* reaction Ti(CH3CH(CH3)O)3(CH3C(CH3)O)* → Ti(CH3CH(CH3)O)3* + CH3C(CH3)O* on Si/Ti-terminated Ti5Si3(0001): rev-vdW-DF2 (remark: the program warned about an electronic state) Ti-O distance in the transition state (breaking bond) 2.27 Å, magnitude of the transition state's imaginary frequency (rigid slab) 56 cm-1, net Bader charge on the adsorbate in the transition state -1.09 e, zero-point correction to the forward barrier -0.06 eV